Calculated properties

BeTe (P4/nmm)
functional: PBEsol+D3
cell volume per atom: 22.3 Å3/atom

trigonal Hf2TiS6 (hafnium titanium sulfide) (No. 164), (0001) in-plane biaxial strain of +2%
functional: HSE06+D3
strain perpendicular to the (0001) plane: -0.688 %

WAl2 (Cmcm)
functional: DFT-LDA
remark: doubtful: it includes the strain energy of another functional's geometry
enthalpy of formation: -0.10 eV per atom

orthorhombic intermetallic CaLaIrCu (No. 38)
functional: MACE-MPA-0 (machine-learned potential)
remark: without LO-TO splitting
highest Γ-point phonon frequency: 165 cm⁻¹

monoclinic AsSI (No. 11)
functional: r2SCAN+D3(BJ)
me*: 0.27 mₑ

orthorhombic intermetallic Nb3VSn2 (No. 38)
functional: optB86b-vdW
remark: doubtful: it includes the strain energy of another functional's geometry
enthalpy of formation: -0.14 eV per atom

trigonal Sn2GeSSe5 (No. 156), sheared by +1.8% between the [11-20] and [1-100] axes
functional: rVV10
remark: without LO-TO splitting
highest Γ-point phonon frequency: 280 cm⁻¹

tetragonal ordered Mg0.25Zn0.75O (No. 121), [100] axis strained uniaxially by +0.5%
functional: PET-OMat-S+D3(BJ) (machine-learned potential)
E_strain: 0.071 meV/atom
stress along the uniaxial loading direction (positive for tension): 0.340 GPa